Q: What does MACE-MPA-0 (machine-learned potential) give for the V-Co-Ga compound V2CoGa in Immm, #71 (remark: doubtful: it relaxed to a cell whose proportions differ from the given one's by over 8%)?
A: The lowest optical phonon at the zone centre (negative if imaginary) is 143.3 cm⁻¹.

Q: What does PET-OMat-S (machine-learned potential) give for Cr3Co4 in I4/mmm (remark: doubtful: it relaxed to a cell whose proportions differ from the given one's by over 8%)?
A: The lowest optical phonon at the zone centre (negative if imaginary) is 72.15 cm⁻¹.

Q: What does hybrid DFT (HSE06) give for Y3Co2In3 in P-62m?
A: The lowest optical phonon at the zone centre (negative if imaginary) is 79.67 cm⁻¹.

Q: What does DFT-PBEsol give for the iron gallium germanide Fe6GaGe in P4/mmm, #123?
A: The lowest optical phonon at the zone centre (negative if imaginary) is 151.1 cm⁻¹.

Q: What does DFT-PBEsol give for the magnesium mercury zinc selenide MgHg2ZnSe4 in R3m, #160?
A: The lowest optical phonon at the zone centre (negative if imaginary) is 19.68 cm⁻¹.

Task: estimate the EAM (force field) result for the Ti-W compound Ti2W5 in Fmmm, #69.
Answer: lowest optical phonon at the zone centre (negative if imaginary) 36.66 cm⁻¹

Q: What does EAM (force field) give for CoPt in P-3m1?
A: The lowest optical phonon at the zone centre (negative if imaginary) is 61.97 cm⁻¹.

Task: estimate the DFT (r2SCAN) result for HgCdSTe in R3m (-1% biaxial strain in the (0001) plane).
Answer: lowest optical phonon at the zone centre (negative if imaginary) 20.98 cm⁻¹